Computed values

compound; symmetry; case; method; remark; result
isolated Li⁰–As⁰ atom pair; -; lowest-energy electronic solution found, vs. two non-interacting atoms; scalar-relativistic CCSD(T); not checked against measurements; "E_int at R = 0.8 Å 49.77 eV; E_int at R = 0.9 Å 31.92 eV; E_int at R = 1 Å 21.29 eV; E_int at R = 1.1 Å 14.64 eV; E_int at R = 1.2 Å 10.25 eV; E_int at R = 1.3 Å 7.234 eV"
the reactant complex of the gas-phase protolysis TaCl5 + H2O2 → Ta(OOH)Cl4 + HCl; -; singlet; ωB97X-D3(BJ); -; "entropy with respect to the infinitely separated reactants (298 K, 1 bar) -151.9 J/(mol K); Σq_Hirshfeld (atoms of reactant 1) -0.16 e"
regular network O atom close to the interface in model 2 of amorphous SiO2 on amorphous InGaZnO4; -; 6.6 Å into the amorphous InGaZnO4 from interface 1, total charge +1, reaction: O-H → H on another O, sought towards the channel's middle; r²SCAN; "one path at one site in one model; not checked against measurements"; "energy barrier from the initial state to the transition state 0.37 eV; energy of the transition state relative to the final state 2.15 eV; energy of the final state relative to the initial state -1.79 eV"
4H-SiC; P63mc; Ge migration by the interstitial mechanism, path: the lowest for long-range travel within one plane, charge 0; GGA-PBEsol; "a rival form or path lies close; not checked against measurements"; "lowest principal value of the migration dipole tensor, P_saddle − ⟨P_ground⟩ with the ground state averaged over its orientations (positive when it dilates the lattice) -18.1 eV; ΔP_2 (ΔP_1 ≤ ΔP_2 ≤ ΔP_3), principal values of the saddle-point elastic dipole minus the orientation-averaged ground-state dipole, positive = expansive -2.7 eV; highest principal value of the activation elastic dipole tensor (saddle point minus orientation-averaged ground state, positive for expansion) 4.8 eV"
oxygen interstitial (O_i) in amorphous In-Ga oxide with In:Ga = 3:1; -; where, in charge state 0, a peroxide bond joins an O lying 2.04 Å from Ga and 2.14 Å from In to an O lying 2.16, 2.32 and 2.40 Å from three In atoms, E_F at the conduction band bottom, referenced to half the energy of O2; r²SCAN; "a learned potential made the glass; not checked against measurements, and a related check on crystals missed; a single hole may be bound too weakly; one site in one model"; defect formation energy E^f[X^q] for q = -1 0.81 eV
bare, step-free CrB-type ZrSi(010) surface with Zr as the terminating layer; -; as-cut d_12 = 0.67 Å, second layer (Si), 1x1 surface unit cell; PBEsol + Boltzmann transport; the same calculation in r2SCAN missed its lab check on pure metals; "non-specularity 1 − p of electron scattering (0 if specular) 0.064; dρ/d(1/t) per surface in the thick-film limit, averaged over transport directions 2.28 μΩ cm nm; Δρ·d per surface, thick-film limit, I ∥ [001] 3.07 μΩ cm nm; Δρ·d per surface, thick-film limit, I ∥ [100] 1.50 μΩ cm nm; diffuse scattering fraction 1 - p before relaxation (0 for specular scattering) 0.073; Δρ·d per surface, thick-film limit, p = 0 35.64 μΩ cm nm"
gaseous RhH2Cp; -; -; ωB97X-D3(BJ); -; dipole moment 2.39 D
MoSi2(110)/B/MoSi2(110) contact (C11b leads, 7.1 B atoms/nm²); -; listed in order from bottom to top, close-packed rows aligned in plane; PBEsol + Landauer transport; "the same calculation in r2SCAN missed its lab check on sharp joins of pure metals; an idealized interface; sensitive to the cell, as the crystal has few channels; a lower structure may exist"; "area-normalized resistance 3.04 fΩ m²; mean electron reflection probability 26.9 %; Landauer G/A 0.08865 ×10¹⁵ S/m²"
5-layer stack of MoS2 in AbA CaC BcB CaC AcA stacking; -; stacking listed bottom to top, anions in uppercase; r2SCAN+rVV10; not checked against measurements; "interlayer E_bind (per interface) 22.19 meV/Å^2; electrostatic potential jump from the vacuum below to the vacuum above 55.5 mV; vertical electric polarisation P_2D (upwards taken as positive) 0.491 pC/m"
bare W(110) vs. amorphous Si3N4 (4.3 nm⁻² NH2, 4.3 nm⁻² NH); -; initial uptake of bis(diethylamino)silane with no inhibitor, 10 Pa precursor partial pressure; transition-state theory on rev-vdW-DF2//r2SCAN+rVV10 (no better than guessing on published processes); "this method missed its lab check on sticking probabilities; first steps on ideal surfaces, not a film's selectivity; one patch of a glass that a learned potential made; the slab has a lower form; this approach missed its lab check on selectivity; uptake on W(110) may be too high"; "log10[uptake rate on W(110) / uptake rate on Si3N4] at 150 °C 13.5; log10[uptake rate on W(110) / uptake rate on Si3N4] at 250 °C 12.4; log10[uptake rate on W(110) / uptake rate on Si3N4] at 350 °C 11.6"
non-crystalline In–Ga–Zn oxide with [In]:[Ga]:[Zn] = 2:2:1; -; "In atom (bonded to 6 O; to 5 O without the defect; 2.73 Å from the defect) at interstitial H (charge -1; as a hydroxyl; nearest metals Zn at 2.5 Å, In at 2.7 Å, Zn at 2.7 Å, In at 3.0 Å and Ga at 3.1 Å)"; LAK on r2SCAN geometries; "such values missed their lab check, which had only other elements; a learned potential made the glass; metals trap two of the electrons, and in HSE06 such forms are almost never as stable as charge +1; the sign means little, as η is near 1"; ¹¹⁵In NQCC (C_Q) 169 MHz
Cu_Ni in FM Ni(100) (site depth 5.2 Å); -; -; RPBE on rescaled rev-vdW-DF2 geometries; the same calculation in rev-vdW-DF2 missed its lab check on pure metals; incorporation energy of Cu in place of Ni with respect to crystalline Cu and ferromagnetic crystalline Ni 0.15 eV